acetic acid adsorbed on bare W(110), coverage 0.88 per nm², intact; r²SCAN+rVV10 (remark: at best metastable, as a reacted form is lower in r2SCAN+rVV10); shortest bond from adsorbate O to surface W 2.10 Å; shortest bond from adsorbate C to surface W 2.20 Å; largest change in C-O bond length on adsorption 0.248 Å; largest change in C-H bond length on adsorption 0.008 Å; largest change in O-H bond length on adsorption 0.005 Å